Computed values

When the band of the Si-O stretch of OH bonded to Si (mixed with the motion of the slab's own bonds; the higher in wavenumber of 2 such; one mode per cell) at the reacting site after the step O-HfCl3* + iPrOH → O-HfCl2(OiPr)* + HCl (earlier: HfCl4 binds at O-H and loses Cl as HCl) on α-cristobalite SiO2(101) with 4.9 single silanols per nm² (1.6 nm² cell) is calculated with rev-vdW-DF2 (remark: such values missed their lab check in r2SCAN+rVV10; the product may have lower forms), the vibrational frequency in the harmonic approximation is 955 cm⁻¹.